{"formula": "gaseous ZnCl(StBu)", "xc": "PBE0-D3(BJ)", "Zn-Cl distance (centre to ligand) [Å]": 2.084, "Zn-S distance (centre to ligand) [Å]": 2.132, "intrinsic atomic orbital charge on the central Zn [e]": 1.24, "Bader charge on the central Zn [e]": 0.96}
{"formula": "gaseous ZnCl2(NH3)", "case": "name: amminedichlorozinc", "xc": "ωB97X-D3(BJ)", "Zn-Cl distance (center to ligand) [Å]": 2.144, "Zn-N distance [Å]": 2.121, "Cl-Zn-Cl angle [degrees]": 149, "smallest Cl-Zn-N angle [degrees]": 105, "largest Cl-Zn-N angle [degrees]": 106}
{"formula": "the reactant complex of the gas-phase protolysis ZnCl2 + CH3OH → Zn(CH3O)Cl + HCl", "case": "singlet", "xc": "ωB97X-D3(BJ)", "Zn-Cl distance (bond that the reaction breaks) [Å]": 2.13, "Zn-Cl Mayer bond order (bond that the reaction breaks)": 1.01, "H-O distance (bond that the reaction breaks) [Å]": 0.97, "H-O Mayer bond order (bond that the reaction breaks)": 0.95, "Zn-O distance (bond that the reaction forms) [Å]": 2.09, "Zn-O Mayer bond order (bond that the reaction forms)": 0.27}